Calculated properties

A sheet of ordered NbSe1.5Te0.5 (biaxial in-plane strain ε = +2%) was studied in rev-vdW-DF2 (remark: doubtful), where its workfunction equals 5.66 eV.

ZrHfSi2 (space group Pmmm) was studied in DFT (PBE), where its DOS near E_F (about ±0.2 eV) equals 0.464 states/eV per atom and its average band velocity magnitude at E_F equals 4.126 10⁵ m/s.

Within DFT (PBEsol), Li2SrNb2S7 (space group I4/mmm) is found to have an E_form of -1.12 eV atom⁻¹.

In2B2SbAs2P (space group Pmm2) was studied in PET-OMat-S (machine-learned potential), where its E_form equals 0.24 eV atom⁻¹.